| compound | symmetry | system | theory | result |
|---|---|---|---|---|
| Li2SnWO6 | R3, No. 146 | Hg-for-Li substitution (site 1 of 2), 1 in 8 | DFT-r2SCAN | energy of substitution 5.88 eV |
| rock-salt TaC | Fm-3m | (110) surface, 7.9 Å film | DFT-PBE | N(E) within ~0.2 eV of E_F 0.462 states/eV per atom |